When CsBrF2 (Pnnm, no. 58) is calculated with r²SCAN, the volumetric mass density is 3.746 g/cc, the mean NN distance is 2.246 Å, the unit-cell parameter a is 5.872 Å, the cell parameter along the b axis is 7.700 Å, the c-axis length is 4.918 Å and the mean bond length at the Br site for 2-fold coordination is 1.973 Å.